Calculated properties

Task: estimate the r2SCAN-D4//ωB97X-D3(BJ) result for the gas-phase metathesis of Pt(CH2CHCH2)2 with SiH3N(CH3)2 yielding Pt(CH2CHCH2)(N(CH3)2) and SiH3CH2CHCH2 (remark: not checked against measurements).
Answer: molar reaction enthalpy ΔrH at T = 298 K 80.0 kJ mol⁻¹

Q: What does HSE06 on r2SCAN geometries give for an In atom (bonded to 6 O; 3.61 Å from the defect) at an O vacancy holding two H (charge +2; as one H on metal and a hydroxyl; the missing O was bonded to 2 In and 1 Zn; nearest metals Zn at 1.9 Å, In at 2.3 Å, In at 2.5 Å, Zn at 2.7 Å and In at 3.4 Å) in amorphous In-Zn oxide (In:Zn = 5:1) (remark: such values missed their lab check, which had only other elements; a learned potential made the glass)?
A: The ¹¹⁵In quadrupolar coupling constant C_Q is -200 MHz.

Task: estimate the B3LYP-D4/C-PCM result for the second transition state in the aqueous cleavage of the Si-N bond of Si(OH)3-NHSi(NH2)3 (a cluster model of silicon nitride) by F⁻ (3 further explicit waters, etchant at 1 mol/L, associative path; at this point: 2 H transfers).
Answer: r(Si–N_leaving) 1.904 angstrom and magnitude of the imaginary vibrational frequency 1016 cm⁻¹

Q: What does optB86b-vdW on r2SCAN geometries give for Bi migration by the vacancy mechanism in Ti5Si3 (P63/mcm) (on Ti's site, paired with a vacancy of Ti, rich limits set by the pure elements or spontaneous vacancies, ignoring other compounds) (remark: the same calculation in r2SCAN missed its lab check; diffusion in real samples may be far faster)?
A: The Ea for diffusion, equilibrium cv, Ti-rich is 4.84 eV and the Ea for diffusion, equilibrium cv, Si-rich is 3.60 eV.

Task: estimate the rev-vdW-DF2//r2SCAN+rVV10 result for the etch step HCl(g) → Cl (on 1 Zr) + H (on 1 O) (HCl splitting its H-Cl bond, starting over Zr and O) on fluorinated monoclinic ZrO2(001), with 7.5 bridging F per nm² (1.07 nm² cell) (remark: not checked against measurements).
Answer: ΔE_ads prior to reaction (< 0 when bound) -0.24 eV and reaction energy from separated reactants to product -1.09 eV

Q: What does HISS give for a hydrogen interstitial (H_i) in O4SiZr (#141) (overall spin moment 1 μB when the defect charge is 0, 0 μB when it is -1, metastable arrangement when it is 0) (remark: one charge is never the lowest (negative U); one vibration describes it poorly; such barriers missed their lab check, and real ones can be far lower)?
A: The classical electron trapping barrier from configuration-coordinate potential energy curves, defect charge 0 before capture is 0.03 eV, the non-radiative electron-capture barrier by Marcus theory, starting from charge state 0 is 0.07 eV, the classical barrier to hole trapping by the defect in charge state -1, from configuration-coordinate curves is 0.92 eV and the ΔEb for h⁺ capture (Marcus), initial charge state -1 is 0.25 eV.

Task: estimate the DFT-r2SCAN result for a cadmium-on-nickel substitution (Cd_Ni) in Ni3Si (nickel silicide) (#221) (remark: not checked against measurements).
Answer: dissolution energy of Cd with elemental bulk Cd and Ni as reference states 2.17 eV

Task: estimate the DFT-r2SCAN result for the recoil ejection of Hf from the surface of amorphous HfO2 initially with 6.7 OH per nm², after 3.3 per nm² of the OH were replaced with Cl (surface-normal outward recoil, Hf with 5 Hf-O / 2 Hf-Cl bonds to the surface, 3.39 Å below the topmost atom, lateral cell 1.19 nm², 0 K) (remark: not checked against measurements; a learned potential made the glass).
Answer: unrelaxed binding energy of Hf (cost of removal as a neutral atom, all atoms fixed) 24.22 eV

Task: estimate the DFT-HSE06 result for Ru on Ga's site in wurtzite GaN (P63mc) (charge +2, spin 1/2, about Cs symmetry, nucleus: Ga with 4 N at 1.92 to 2.02 Å, 3.24 Å from the atom with the most spin, mean of 2 alike) (remark: the isotropic part lacks core polarization).
Answer: principal value of A(⁶⁹Ga) closest to zero 2.48 MHz, intermediate-magnitude principal value of the ⁶⁹Ga hyperfine tensor 3.00 MHz and ⁶⁹Ga principal hyperfine coupling constant (largest in magnitude) 8.11 MHz

Q: What does r2SCAN on HSE06 geometries give for a cobalt substitutional (Co_Ge) in diamond-cubic Ge (at the measured lattice, charge 0, spin 1/2, about C3v symmetry, nucleus: Ge with 4 Ge at 2.44 to 2.45 Å, 4.01 Å from the atom with the most spin, mean of 3 alike) (remark: may be spin-contaminated; the isotropic part lacks core polarization)?
A: The ⁷³Ge isotropic HF parameter a is -16.2 MHz and the ⁷³Ge anisotropic hf coupling A_aniso (A∥ = A_iso + 2A_aniso) is -1.09 MHz.

Task: estimate the harmonic transition-state theory on rev-vdW-DF2 result for the reaction SiH2I2* → SiHI2* + H* on Si-terminated NiSi2(111) precovered with 5.2 CH2CHCH2 per nm² (surface cell area 1.15 nm²) (remark: this method missed its lab check on clean surfaces' barriers; the surface itself rearranges; the layer rearranges into a higher form than its reference, and a lower one may exist; the layer has a lower arrangement that the search missed; the search may have missed a lower arrangement of the layer; the barrier may be too low, as DFT didn't follow the whole path).
Answer: log10(k_rev/s⁻¹) at 300 °C, per site at unit coverages 5.0

Task: estimate the DFT-HSE06 result for a strontium-on-magnesium substitution (Sr_Mg) in ordered Mg0.25Zn0.75Se (#215) (ordered alloy).
Answer: closest strontium–selenium distance, charge state +2 2.89 angstrom, off-center displacement of Sr (charge state +2) 1.80 angstrom, closest strontium–selenium distance, charge state 0 2.86 angstrom and off-center displacement of Sr (charge state 0) 0.04 angstrom

Task: estimate the LAK on r2SCAN geometries result for an O vacancy with one H 3.8 Å away (charge 0; as H on metal; the missing O was bonded to 2 In and 1 Zn; the metals nearest to the vacant site are Zn at 1.6 Å, Ga at 1.8 Å, Zn at 2.2 Å, Zn at 3.1 Å and In at 3.1 Å) in amorphous In-Ga-Zn-O (In:Ga:Zn = 2:1:2) (remark: not checked against measurements; a learned potential made the glass; this form is never the stable one in HSE06).
Answer: rms EPR linewidth ΔB_rms (whole pattern, In, Ga and H hyperfine structure) 60.5 mT, rms width of the whole ESR spectrum from In, Ga and H hyperfine coupling with the dominant nucleus omitted 4.6 mT and spin PR (fraction of the ~160-atom supercell) 0.049

Q: What does LAK on r2SCAN geometries give for an O atom (bonded to 4 Zn; 2.94 Å from the defect) at an O vacancy holding one H (charge +1; as H on metal; the missing O was bonded to 1 Ga and 2 Zn; nearest metals Zn at 1.7 Å, Zn at 1.8 Å, Ga at 2.9 Å, Zn at 3.0 Å and Zn at 3.5 Å) in amorphous gallium zinc oxide with an atomic Ga:Zn ratio of 1:5 (remark: such values missed their lab check; a learned potential made the glass)?
A: The nuclear quadrupole coupling constant C_Q of ¹⁷O is -1.59 MHz.

Q: What does r2SCAN+rVV10//rev-vdW-DF2 give for the cleavage of CH3N(CH2)CH3* into CH3N(CH2)CH2* and H* on the Al/Cu-terminated (101) surface of θ-phase CuAl2 (remark: not checked against measurements)?
A: The reaction energy at infinite separation of the adsorbed species is 0.50 eV.

Task: estimate the ωB97M-V/SMD//B3LYP-D4 result for the aqueous reaction C6H16Si4 (SMILES C1[SiH]2C[SiH]3C[SiH]1C[SiH](C2)C3) + H2O → C6H18OSi4 (SMILES C[SiH]1C[SiH]2C[SiH](O)C[SiH](C1)C2) (un-ionized molecules at 1 M in pure water, without explicit solvation) (remark: checked against only a few measurements).
Answer: free energy of reaction ΔGr (T = 25 °C) -55.0 kJ mol⁻¹ and ΔrE (electronic) -80.0 kJ mol⁻¹